Computed values

When one Zn atom on free-standing graphene with a single C vacancy (at the transition state for passing through) is calculated with r²SCAN+rVV10, the atom-to-midplane distance of the sheet is 0.03 Å, the electrons lost by Zn according to Bader charge analysis is 0.89 e, the Hirshfeld-partitioned spin magnetization on Zn is 0.11 μ_B, the N↑ − N↓ is 0 μ_B, the minimum Zn–C separation is 1.74 Å and the E_def(sheet) is 2.31 eV.